Calculated properties

crystal	system	functional	remark	charge state stable throughout the band gap of amorphous InGa$_3$Zn$_2$O$_8$ [e]
Sn replacing Ga near the interface of an amorphous Al$_2$O$_3$ layer on amorphous InGa$_3$Zn$_2$O$_8$	distance to interface 1 = 2.2 Å, in a-InGa$_3$Zn$_2$O$_8$, O coordination number 4	DFT-HSE06	one site in one model; shallow levels aren't counted	1